DFT results

IrSn7Ag32Se32 (Cm)
functional: r2SCAN+rVV10
shear modulus: 11 GPa
Young's modulus: 30 GPa

Pd4Au3Ga (I4/mmm)
functional: r2SCAN
shear modulus: 40 GPa
Young's modulus: 111 GPa

Ba16Zr3Ti12MoO48 (Cm)
functional: r2SCAN
shear modulus: 88 GPa
Young's modulus: 216 GPa

phi-In2Ag (I4/mcm)
functional: r2SCAN+rVV10
shear modulus: 21 GPa
Young's modulus: 58 GPa

perovskite RhCaO3 (Pnma)
functional: r2SCAN
shear modulus: 76 GPa
Young's modulus: 201 GPa

Sc6SiS4 (Cmcm)
functional: r2SCAN+rVV10
shear modulus: 49 GPa
Young's modulus: 126 GPa

Tl9Ir4Y11 (Cmmm)
functional: r2SCAN
shear modulus: 32 GPa
Young's modulus: 83 GPa

BiIn2La (P4/mmm)
functional: PBEsol
shear modulus: 25 GPa
Young's modulus: 66 GPa